Within r2SCAN with HSE06's shift, a-Hf–Si–O (17 at.% Hf, 16.3 at.% Si and 66.7 at.% O) (remark: a learned potential made the glass) is found to have a theoretical Tauc gap of 5.97 eV and a refractive index at 633 nm of 1.768.

Within r2SCAN with HSE06's shift, a-GeTe (atomic ratio Ge:Te = 18:82) (remark: a learned potential made the glass; this method failed a lab check: Tauc gap, between like materials) is found to have a theoretical Tauc gap of 0.605 eV.